With HSE, we obtain for F$_{48}$GeNa$_8$Ni$_8$Tl$_7$ (C2) a mass density of 4.95 g cm⁻³ and an energy above the convex hull of competing phases of 47 meV per atom.

Calculations on MgZn2O3 (Cmc21) with r2SCAN+rVV10 yield a mass density of 4.79 g cm⁻³, an energy above the convex hull of competing phases of 41 meV per atom and an atomisation energy per atom of 4.35 eV per atom.

With r²SCAN, we obtain for YCu$_4$Al$_2$ intermetallic (I4/mmm) a mass density of 6.40 g cm⁻³, an energy above the convex hull of competing phases of 19 meV per atom, an atomisation energy per atom of 4.21 eV per atom and an electronic DOS g(E$_F$) of 0.37 per eV per atom.

Experimentally, BaAg2SnS4 (I222) has a density of 4.994 g/cm³ (orthorhombic, directly measured density). Calculations on the barium silver tin sulfide BaAg$_2$SnS$_4$ (I222) with r2SCAN+rVV10 yield a mass density of 5.04 g cm⁻³, an energy above the convex hull of competing phases of -31 meV per atom and an atomisation energy per atom of 3.97 eV per atom.

With r²SCAN, we obtain for Hf4CN4 (I4/m) (no spin) a mass density of 10.20 g cm⁻³ and an atomisation energy per atom of 7.41 eV per atom.

Calculations on GdMgIn intermetallic (P-62m) with r2SCAN+rVV10 yield a mass density of 6.40 g cm⁻³, an energy above the convex hull of competing phases of -52 meV per atom, an atomisation energy per atom of 3.40 eV per atom and an electronic DOS g(E$_F$) of 0.14 per eV per atom.

Experiment gives GaSb (F-43m) a cohesive energy of 139 kcal/mol, or 3.01 eV per atom (four-coordinate structure). Experiment gives GaSb (zincblende, F-43m) a density of 5.614 g/cm³. With r2SCAN+rVV10, we obtain for wurtzite GaSb (P6$_3$mc) a mass density of 5.60 g cm⁻³, an energy above the convex hull of competing phases of 12 meV per atom and an atomisation energy per atom of 3.11 eV per atom.

Calculations on AuSbS (Pnma) with r2SCAN+rVV10 yield a mass density of 7.52 g cm⁻³, an energy above the convex hull of competing phases of 233 meV per atom, an atomisation energy per atom of 3.18 eV per atom and an electronic DOS g(E$_F$) of 0.08 per eV per atom.

With r²SCAN, we obtain for GeSc$_6$Te$_5$ (P-62m) a mass density of 5.40 g cm⁻³, an energy above the convex hull of competing phases of -4 meV per atom, an atomisation energy per atom of 4.59 eV per atom and an electronic DOS g(E$_F$) of 0.50 per eV per atom.

With r²SCAN, we obtain for FSi$_3$Ta$_5$ (P6$_3$/mcm) a mass density of 12.56 g cm⁻³, an atomisation energy per atom of 6.73 eV per atom and an electronic DOS g(E$_F$) of 0.513 per eV per atom.

Calculations on CrSi8As7S8 (P1) with r2SCAN+rVV10 yield a mass density of 3.33 g cm⁻³, an energy above the convex hull of competing phases of 172 meV per atom and an atomisation energy per atom of 3.97 eV per atom.

With r2SCANh, we obtain for the lead chromium titanium oxide Pb$_{16}$CrTi$_{15}$O$_{48}$ (I4/mmm) a mass density of 8.35 g cm⁻³ and an energy above the convex hull of competing phases of 39 meV per atom.

Calculations on the cesium lithium terbium chloride Cs$_2$LiTbCl$_6$ (Fm-3m) with r2SCAN+rVV10 yield a mass density of 3.80 g cm⁻³ and an energy above the convex hull of competing phases of -27 meV per atom.

With r²SCAN, we obtain for La$_{36}$O$_{72}$SW$_5$ (P-1) a mass density of 6.50 g cm⁻³, an energy above the convex hull of competing phases of 44 meV per atom and an atomisation energy per atom of 6.84 eV per atom.

With r2SCAN+rVV10, we obtain for BiSnO2Cl (I4mm) a mass density of 7.05 g cm⁻³, an energy above the convex hull of competing phases of 45 meV per atom and an atomisation energy per atom of 4.07 eV per atom.

Calculations on the niobium vanadium carbide Nb$_2$V$_2$C$_3$ (C2/m) with r²SCAN yield a mass density of 6.73 g cm⁻³, an energy above the convex hull of competing phases of 6 meV per atom, an atomisation energy per atom of 7.09 eV per atom and an electronic DOS g(E$_F$) of 0.50 per eV per atom.

Calculations on La$_{23}$HgAl$_{72}$ intermetallic (P-6m2) with GGA-PBEsol yield a mass density of 4.28 g cm⁻³, an energy above the convex hull of competing phases of 27 meV per atom and an electronic DOS g(E$_F$) of 0.40 per eV per atom.

With r²SCAN, we obtain for UNiGa$_5$ intermetallic (P4/mmm) a mass density of 8.86 g cm⁻³, an energy above the convex hull of competing phases of -12 meV per atom, an atomisation energy per atom of 3.88 eV per atom and an electronic DOS g(E$_F$) of 0.48 per eV per atom.

With r²SCAN, we obtain for the strontium aluminum oxide Sr$_3$Al$_2$O$_6$ (R32) a mass density of 4.03 g cm⁻³, an energy above the convex hull of competing phases of 28 meV per atom and an atomisation energy per atom of 5.88 eV per atom.

Calculations on the titanium nickel silicide TiNi$_3$Si$_2$ (C2/m) with r²SCAN yield a mass density of 6.30 g cm⁻³, an energy above the convex hull of competing phases of 74 meV per atom, an atomisation energy per atom of 5.27 eV per atom and an electronic DOS g(E$_F$) of 0.55 per eV per atom.

With r2SCAN+rVV10, we obtain for the silver bismuth tungsten selenide Ag$_{18}$Bi$_5$WSe$_{18}$ (P1) a mass density of 7.75 g cm⁻³ and an atomisation energy per atom of 3.16 eV per atom.

Calculations on LiZn14Ge16SbO48 (R3) (no spin) with r2SCANh yield a mass density of 6.23 g cm⁻³.

Calculations on CuIn$_3$P$_2$Te$_2$ (P-4m2) with r²SCAN yield a mass density of 5.39 g cm⁻³, an energy above the convex hull of competing phases of 12 meV per atom and an atomisation energy per atom of 3.16 eV per atom.

Calculations on the gallium zirconium nitride GaZr$_3$N$_2$ (P6$_3$/mmc) with r2SCANh yield a mass density of 7.03 g cm⁻³ and an energy above the convex hull of competing phases of 72 meV per atom.